Relaxed structures from a DFT study of Tl on Si's site at the 90° Shockley partial in Si (Fd-3m)

They can include metastable forms and reference structures, such as a clean host or a free molecule. Learned potentials proposed many of the starting structures, and made any amorphous part.

The defect in the dipole's cell (Si575Tl, net moment 1 μB), relaxed in r2SCAN:
576
Lattice="18.8433 -18.9121 -0.0004 21.0148 18.9121 -0.0003 0 0 15.3992" pbc="T T T"
Si 16.457 -12.985 0.049
Si 23.082 -12.993 0.045
Si 18.672 -12.2 0.041
Si 25.255 -12.162 0.036
Si 11.931 -9.841 0.034
Si 14.17 -9.043 0.001
Si 9.705 -5.779 0.048
Si 30.72 5.806 0.047
Si 26.253 9.076 -0.002
Si 21.786 9.854 -0.001
Si 28.494 9.87 0.033
Si 15.169 12.164 0.031
Si 21.752 12.214 0.04
Si 17.34 13.001 0.041
Si 21.004 -16.15 0.104
Si 16.555 -15.346 0.092
Si 7.474 -6.645 0.053
Si 9.694 -3.365 0.069
Si 31.809 -2.931 0.091
Si 5.063 -2.744 0.111
Si 35.358 2.762 0.105
Si 8.647 2.896 0.129
Si 30.729 3.388 0.063
Si 4.338 3.567 0.103
Si 32.951 6.672 0.052
Si 23.966 13.004 0.05
Si 17.239 15.354 0.096
Si 23.866 15.363 0.094
Si 19.414 16.164 0.101
Si 37.938 -0.391 0.19
Si 2.476 0.405 0.195
Si 35.679 0.403 0.248
Si 4.734 -0.39 0.263
Si 31.415 -0.645 0.439
Si 9.088 0.619 0.535
Si 29.188 -0.696 1.234
Si 11.359 0.628 1.424
Si 28.665 -2.923 1.735
Si 15.747 -0.395 1.691
Si 24.703 0.395 1.722
Si 26.374 -5.924 1.839
Si 26.44 -3.584 1.795
Si 13.15 -3.468 1.824
Si 19.902 -3.541 1.827
Si 15.451 -2.739 1.819
Si 22.139 -2.738 1.818
Si 22.427 -0.387 1.759
Si 18.009 0.396 1.755
Si 18.291 2.744 1.815
Si 25.003 2.748 1.843
Si 11.777 2.908 1.784
Si 27.299 3.524 1.838
Si 13.992 3.593 1.801
Si 20.528 3.55 1.83
Si 14.055 5.93 1.841
Si 15.296 -9.833 1.93
Si 21.947 -9.846 1.917
Si 28.52 -9.802 1.863
Si 17.527 -9.053 1.917
Si 24.144 -9.04 1.905
Si 30.737 -6.795 1.856
Si 17.56 -6.69 1.875
Si 24.167 -6.697 1.864
Si 19.793 -5.901 1.866
Si 13.088 -5.847 1.88
Si 20.635 5.91 1.868
Si 27.339 5.898 1.871
Si 16.261 6.701 1.864
Si 22.867 6.703 1.879
Si 9.686 6.795 1.859
Si 16.282 9.045 1.904
Si 22.899 9.067 1.919
Si 11.905 9.802 1.863
Si 18.477 9.854 1.916
Si 25.129 9.857 1.932
Si 17.692 -16.14 2.026
Si 19.889 -15.348 2.021
Si 13.093 -13.006 1.983
Si 19.785 -12.993 1.972
Si 15.32 -12.204 1.967
Si 21.984 -12.199 1.964
Si 10.818 -9.01 1.959
Si 10.829 -6.609 1.961
Si 32.915 -5.99 1.964
Si 6.317 -5.88 1.984
Si 32.857 -3.659 2.03
Si 6.242 -3.509 2.023
Si 34.981 -2.756 2.031
Si 8.464 -2.645 2.031
Si 31.953 2.674 2.024
Si 5.436 2.769 2.039
Si 34.178 3.53 2.016
Si 7.566 3.659 2.041
Si 7.507 5.99 1.968
Si 29.603 6.651 1.959
Si 29.613 9.052 1.958
Si 18.439 12.209 1.96
Si 25.104 12.226 1.969
Si 20.636 13.005 1.971
Si 20.529 15.361 2.018
Si 22.726 16.155 2.027
Si 1.404 -0.397 2.113
Si 39.009 0.412 2.108
Si 34.606 -0.409 2.198
Si 5.801 0.423 2.212
Si 32.315 0.324 2.347
Si 8.082 -0.309 2.394
Tl 28.113 0.403 3.297
Si 12.375 -0.303 3.419
Si 14.669 0.405 3.59
Si 29.632 -3.745 3.72
Si 23.176 -3.571 3.748
Si 16.556 -3.534 3.75
Si 25.39 -2.804 3.725
Si 18.818 -2.749 3.748
Si 12.025 -2.643 3.741
Si 25.654 -0.491 3.665
Si 19.088 -0.398 3.685
Si 21.345 0.408 3.689
Si 15.001 2.748 3.718
Si 17.223 3.538 3.743
Si 10.774 3.756 3.734
Si 18.633 -9.847 3.848
Si 25.225 -9.828 3.836
Si 20.847 -9.06 3.838
Si 27.422 -9.052 3.79
Si 14.205 -6.652 3.809
Si 20.872 -6.707 3.797
Si 27.422 -6.732 3.771
Si 29.64 -6.052 3.767
Si 16.459 -5.894 3.796
Si 23.084 -5.916 3.787
Si 21.616 2.76 3.75
Si 28.478 2.889 3.795
Si 23.878 3.552 3.756
Si 17.327 5.895 3.784
Si 23.976 5.916 3.799
Si 10.78 6.06 3.772
Si 13 6.734 3.77
Si 19.541 6.7 3.796
Si 26.229 6.69 3.813
Si 13.003 9.053 3.788
Si 19.572 9.059 3.836
Si 15.199 9.831 3.834
Si 21.786 9.854 3.848
Si 16.551 -15.347 3.942
Si 16.453 -12.988 3.899
Si 23.082 -12.993 3.895
Si 18.668 -12.205 3.891
Si 25.255 -12.161 3.886
Si 11.946 -9.814 3.885
Si 14.182 -9.028 3.851
Si 7.475 -6.646 3.904
Si 9.706 -5.78 3.899
Si 9.695 -3.365 3.919
Si 30.785 3.485 3.921
Si 30.756 5.87 3.899
Si 32.976 6.712 3.903
Si 26.255 9.069 3.852
Si 28.495 9.868 3.885
Si 15.167 12.164 3.883
Si 21.752 12.214 3.889
Si 17.338 13.002 3.89
Si 23.966 13.004 3.9
Si 17.236 15.356 3.945
Si 23.866 15.363 3.943
Si 21.004 -16.151 3.954
Si 31.756 -2.887 3.96
Si 5.064 -2.744 3.96
Si 37.936 -0.391 4.038
Si 2.475 0.404 4.044
Si 35.353 2.764 3.955
Si 8.647 2.896 3.979
Si 4.338 3.568 3.953
Si 19.412 16.164 3.95
Si 4.734 -0.39 4.113
Si 35.676 0.407 4.096
Si 31.288 -0.608 4.333
Si 9.089 0.619 4.385
Si 11.36 0.628 5.273
Si 29.116 -0.705 5.485
Si 15.745 -0.395 5.539
Si 22.389 -0.387 5.625
Si 18.008 0.395 5.603
Si 24.641 0.404 5.573
Si 11.777 2.909 5.633
Si 28.52 -9.801 5.712
Si 30.735 -6.794 5.702
Si 17.559 -6.69 5.727
Si 24.158 -6.706 5.719
Si 19.791 -5.903 5.718
Si 26.365 -5.943 5.699
Si 13.087 -5.847 5.73
Si 26.415 -3.609 5.667
Si 13.15 -3.468 5.675
Si 19.898 -3.543 5.679
Si 28.641 -2.961 5.661
Si 15.451 -2.739 5.668
Si 22.133 -2.74 5.669
Si 18.29 2.743 5.664
Si 24.987 2.754 5.669
Si 13.993 3.592 5.651
Si 20.527 3.55 5.677
Si 27.276 3.552 5.703
Si 14.056 5.93 5.69
Si 20.634 5.91 5.716
Si 16.261 6.7 5.713
Si 22.867 6.704 5.728
Si 9.686 6.795 5.708
Si 11.904 9.803 5.709
Si 13.095 -13.002 5.834
Si 19.784 -12.995 5.822
Si 15.322 -12.203 5.82
Si 21.982 -12.202 5.814
Si 15.296 -9.832 5.781
Si 21.944 -9.85 5.769
Si 17.528 -9.053 5.769
Si 10.818 -9.009 5.812
Si 24.14 -9.047 5.759
Si 10.829 -6.608 5.813
Si 32.91 -5.979 5.807
Si 6.317 -5.88 5.834
Si 27.332 5.915 5.757
Si 7.508 5.99 5.817
Si 29.601 6.655 5.816
Si 16.283 9.044 5.753
Si 22.899 9.067 5.769
Si 29.612 9.054 5.815
Si 18.478 9.854 5.765
Si 25.129 9.857 5.782
Si 18.439 12.209 5.808
Si 25.105 12.227 5.819
Si 20.636 13.005 5.82
Si 17.69 -16.14 5.875
Si 19.888 -15.35 5.87
Si 32.843 -3.644 5.875
Si 6.243 -3.509 5.872
Si 34.974 -2.756 5.876
Si 8.464 -2.645 5.88
Si 31.96 2.689 5.878
Si 5.437 2.769 5.888
Si 34.185 3.535 5.872
Si 7.566 3.659 5.891
Si 20.529 15.361 5.866
Si 22.726 16.155 5.875
Si 1.403 -0.398 5.962
Si 34.593 -0.41 6.032
Si 39.007 0.411 5.957
Si 5.803 0.423 6.061
Si 8.083 -0.309 6.243
Si 32.294 0.334 6.202
Si 12.375 -0.303 7.269
Si 28.008 0.335 7.309
Si 14.67 0.404 7.44
Si 19.07 -0.4 7.542
Si 25.725 -0.4 7.465
Si 21.318 0.41 7.549
Si 27.421 -9.062 7.643
Si 20.882 -6.693 7.648
Si 27.423 -6.745 7.627
Si 29.648 -6.091 7.632
Si 16.452 -5.901 7.647
Si 23.096 -5.892 7.638
Si 29.653 -3.795 7.604
Si 16.55 -3.538 7.601
Si 23.194 -3.536 7.6
Si 18.811 -2.752 7.6
Si 25.414 -2.747 7.579
Si 12.025 -2.643 7.591
Si 15.001 2.746 7.567
Si 28.397 2.677 7.598
Si 21.613 2.761 7.6
Si 17.224 3.537 7.592
Si 23.878 3.551 7.601
Si 10.774 3.756 7.584
Si 17.328 5.893 7.632
Si 23.973 5.917 7.65
Si 10.781 6.06 7.621
Si 13.001 6.735 7.619
Si 19.541 6.699 7.645
Si 13.003 9.055 7.636
Si 23.081 -12.994 7.745
Si 18.671 -12.201 7.742
Si 25.255 -12.164 7.737
Si 11.93 -9.839 7.735
Si 18.638 -9.842 7.699
Si 25.224 -9.833 7.688
Si 20.853 -9.051 7.689
Si 14.17 -9.043 7.702
Si 14.198 -6.663 7.66
Si 26.218 6.712 7.678
Si 19.573 9.058 7.684
Si 26.25 9.084 7.712
Si 15.198 9.834 7.68
Si 21.787 9.853 7.698
Si 28.494 9.873 7.739
Si 15.166 12.169 7.726
Si 21.753 12.214 7.738
Si 17.338 13.003 7.737
Si 23.967 13.004 7.749
Si 21.004 -16.151 7.803
Si 16.555 -15.346 7.793
Si 16.456 -12.986 7.75
Si 7.474 -6.643 7.756
Si 9.705 -5.778 7.75
Si 9.695 -3.364 7.77
Si 31.764 -2.888 7.816
Si 5.064 -2.744 7.809
Si 35.358 2.764 7.806
Si 8.647 2.897 7.828
Si 30.729 3.395 7.771
Si 4.338 3.566 7.803
Si 30.719 5.812 7.75
Si 32.951 6.674 7.754
Si 17.234 15.356 7.791
Si 23.868 15.363 7.792
Si 19.412 16.163 7.797
Si 37.929 -0.393 7.882
Si 2.478 0.405 7.892
Si 35.665 0.404 7.939
Si 4.735 -0.39 7.961
Si 31.311 -0.606 8.201
Si 9.088 0.619 8.234
Si 29.052 -0.617 9.13
Si 11.359 0.627 9.124
Si 15.74 -0.396 9.393
Si 24.663 0.408 9.412
Si 26.369 -5.93 9.544
Si 26.428 -3.591 9.508
Si 13.148 -3.471 9.525
Si 19.898 -3.542 9.529
Si 28.642 -2.905 9.48
Si 15.448 -2.741 9.52
Si 22.133 -2.736 9.521
Si 22.404 -0.386 9.462
Si 18 0.396 9.46
Si 18.289 2.744 9.515
Si 24.973 2.754 9.525
Si 11.777 2.908 9.483
Si 27.272 3.493 9.533
Si 13.994 3.59 9.5
Si 20.526 3.552 9.529
Si 14.057 5.927 9.537
Si 15.294 -9.835 9.631
Si 21.947 -9.846 9.618
Si 28.522 -9.806 9.565
Si 17.526 -9.053 9.619
Si 24.143 -9.041 9.608
Si 30.746 -6.81 9.564
Si 17.559 -6.691 9.576
Si 24.164 -6.697 9.567
Si 13.084 -5.85 9.581
Si 19.792 -5.901 9.568
Si 20.632 5.911 9.568
Si 27.337 5.875 9.585
Si 16.262 6.699 9.561
Si 22.864 6.703 9.579
Si 9.687 6.791 9.559
Si 16.284 9.042 9.598
Si 22.898 9.068 9.62
Si 11.909 9.79 9.566
Si 18.479 9.853 9.613
Si 25.125 9.865 9.638
Si 17.694 -16.139 9.724
Si 19.891 -15.348 9.72
Si 13.091 -13.011 9.683
Si 19.786 -12.993 9.672
Si 15.318 -12.206 9.669
Si 21.984 -12.199 9.664
Si 10.814 -9.018 9.662
Si 10.826 -6.614 9.663
Si 32.917 -5.985 9.658
Si 6.315 -5.878 9.686
Si 32.856 -3.651 9.724
Si 6.242 -3.507 9.723
Si 34.985 -2.759 9.728
Si 8.463 -2.644 9.731
Si 31.959 2.662 9.726
Si 5.436 2.768 9.738
Si 34.18 3.528 9.718
Si 7.566 3.658 9.741
Si 7.508 5.988 9.668
Si 29.596 6.639 9.664
Si 29.609 9.044 9.662
Si 18.441 12.207 9.655
Si 25.102 12.232 9.673
Si 20.638 13.004 9.668
Si 20.532 15.36 9.713
Si 22.727 16.156 9.723
Si 1.404 -0.397 9.806
Si 39.01 0.412 9.798
Si 34.614 -0.411 9.894
Si 5.801 0.423 9.911
Si 8.082 -0.309 10.094
Si 32.332 0.318 10.059
Si 12.372 -0.303 11.12
Si 28.035 0.318 11.105
Si 25.746 -0.396 11.306
Si 14.666 0.405 11.293
Si 29.651 -3.754 11.428
Si 23.202 -3.531 11.447
Si 18.812 -2.75 11.45
Si 25.425 -2.741 11.425
Si 12.024 -2.644 11.442
Si 19.082 -0.399 11.388
Si 21.337 0.41 11.394
Si 15.001 2.748 11.419
Si 28.397 2.659 11.446
Si 17.224 3.539 11.444
Si 10.774 3.753 11.434
Si 18.639 -9.84 11.548
Si 25.226 -9.828 11.537
Si 27.423 -9.055 11.49
Si 20.854 -9.049 11.538
Si 14.198 -6.664 11.51
Si 20.885 -6.69 11.497
Si 27.426 -6.735 11.472
Si 29.645 -6.061 11.467
Si 16.453 -5.901 11.496
Si 23.1 -5.888 11.487
Si 16.551 -3.538 11.45
Si 21.612 2.761 11.451
Si 23.873 3.551 11.458
Si 17.326 5.895 11.484
Si 23.972 5.914 11.5
Si 10.782 6.057 11.472
Si 13.004 6.724 11.469
Si 19.54 6.7 11.497
Si 26.225 6.685 11.514
Si 13.01 9.04 11.487
Si 19.571 9.059 11.536
Si 15.204 9.824 11.527
Si 21.785 9.853 11.549
Si 16.555 -15.345 11.642
Si 16.457 -12.985 11.599
Si 23.083 -12.993 11.595
Si 18.672 -12.2 11.591
Si 25.256 -12.161 11.586
Si 11.93 -9.843 11.585
Si 14.169 -9.045 11.551
Si 7.473 -6.648 11.604
Si 9.704 -5.782 11.599
Si 9.694 -3.366 11.619
Si 30.729 3.384 11.616
Si 30.718 5.802 11.598
Si 32.949 6.669 11.603
Si 26.254 9.066 11.553
Si 28.493 9.866 11.586
Si 15.177 12.156 11.57
Si 21.751 12.214 11.589
Si 17.345 12.998 11.587
Si 23.963 13.009 11.6
Si 17.248 15.351 11.638
Si 23.864 15.367 11.643
Si 19.421 16.163 11.646
Si 21.005 -16.151 11.653
Si 31.779 -2.894 11.662
Si 5.062 -2.743 11.66
Si 37.95 -0.391 11.731
Si 2.473 0.404 11.742
Si 35.36 2.762 11.654
Si 8.647 2.895 11.678
Si 4.338 3.567 11.653
Si 4.732 -0.389 11.811
Si 35.698 0.406 11.786
Si 31.335 -0.613 12.046
Si 9.088 0.618 12.085
Si 29.065 -0.618 12.932
Si 11.358 0.627 12.975
Si 15.745 -0.396 13.241
Si 28.657 -2.901 13.329
Si 22.418 -0.385 13.311
Si 18.007 0.396 13.306
Si 24.683 0.406 13.263
Si 11.777 2.908 13.334
Si 28.522 -9.805 13.412
Si 30.748 -6.812 13.391
Si 17.561 -6.69 13.426
Si 24.167 -6.695 13.415
Si 13.085 -5.85 13.43
Si 19.794 -5.9 13.417
Si 26.374 -5.926 13.392
Si 26.44 -3.587 13.354
Si 13.148 -3.47 13.374
Si 19.901 -3.54 13.377
Si 15.449 -2.74 13.369
Si 22.137 -2.734 13.368
Si 18.291 2.744 13.367
Si 24.98 2.753 13.377
Si 20.529 3.55 13.383
Si 27.279 3.489 13.384
Si 13.993 3.591 13.352
Si 14.056 5.928 13.392
Si 20.633 5.91 13.418
Si 27.339 5.872 13.433
Si 16.261 6.701 13.414
Si 22.866 6.7 13.432
Si 9.687 6.792 13.408
Si 11.91 9.789 13.404
Si 13.093 -13.01 13.532
Si 19.786 -12.992 13.522
Si 15.32 -12.205 13.518
Si 21.984 -12.199 13.513
Si 15.295 -9.834 13.48
Si 21.948 -9.844 13.467
Si 17.527 -9.052 13.468
Si 10.814 -9.019 13.51
Si 24.144 -9.039 13.456
Si 10.827 -6.614 13.511
Si 32.926 -6.004 13.498
Si 6.315 -5.879 13.533
Si 7.508 5.988 13.517
Si 29.597 6.637 13.511
Si 16.283 9.045 13.453
Si 29.61 9.042 13.51
Si 22.898 9.065 13.47
Si 18.478 9.854 13.466
Si 25.126 9.86 13.479
Si 18.44 12.208 13.509
Si 25.102 12.229 13.517
Si 20.637 13.005 13.52
Si 17.693 -16.14 13.574
Si 19.891 -15.348 13.57
Si 32.878 -3.677 13.557
Si 6.241 -3.508 13.572
Si 34.996 -2.764 13.57
Si 8.463 -2.645 13.58
Si 31.964 2.664 13.574
Si 5.436 2.769 13.588
Si 34.183 3.53 13.566
Si 7.566 3.658 13.59
Si 20.53 15.361 13.567
Si 22.726 16.157 13.577
Si 1.404 -0.396 13.662
Si 34.641 -0.413 13.728
Si 39.01 0.412 13.657
Si 5.8 0.422 13.761
Si 8.081 -0.309 13.944
Si 32.375 0.323 13.88
Si 28.066 0.316 14.911
Si 12.375 -0.303 14.969
Si 14.67 0.405 15.141
Si 19.085 -0.399 15.237
Si 25.772 -0.398 15.158
Si 21.343 0.408 15.241
Si 27.423 -9.056 15.339
Si 20.886 -6.69 15.346
Si 27.429 -6.737 15.318
Si 29.656 -6.085 15.302
Si 16.453 -5.9 15.345
Si 23.101 -5.888 15.335
Si 29.676 -3.788 15.257
Si 16.553 -3.538 15.299
Si 23.204 -3.531 15.294
Si 18.814 -2.75 15.298
Si 25.427 -2.74 15.268
Si 12.025 -2.643 15.291
Si 15.001 2.747 15.269
Si 28.405 2.656 15.299
Si 21.621 2.759 15.304
Si 17.223 3.539 15.294
Si 23.888 3.542 15.318
Si 10.774 3.756 15.284
Si 17.327 5.895 15.334
Si 10.78 6.06 15.322
Si 13 6.735 15.32
Si 19.541 6.7 15.347
Si 13.003 9.055 15.339
Si 18.64 -9.84 15.397
Si 25.226 -9.83 15.385
Si 20.855 -9.049 15.387
Si 14.198 -6.663 15.359
Si 23.977 5.91 15.352
Si 26.223 6.7 15.354
Si 19.572 9.059 15.386
Si 15.199 9.831 15.383
